DFT results

Within r2SCAN meta-GGA, alpha-cristobalite O₂Si is found to have an αa (300 K) of 6.6 ppm/°C, a linear thermal expansion coefficient αb at 300 K of 6.6 ppm/°C and an axial thermal expansivity αc at 300 K of 17.1 ppm/°C. As measured, it has a linear thermal expansion coefficient of 12.5 10⁻⁶/K (α-cristobalite, 293 to 373 K) and a linear thermal expansion coefficient of 52.7 10⁻⁶/K (low cristobalite, along c, 301 to 491 K).